Computed values

## dicalcium cuprate [Immm, no. 71], In on the Cu site, 1 in 5
rev-vdW-DF2 results
density of states within about 0.4 eV of the Fermi level: 0.166 states/eV per atom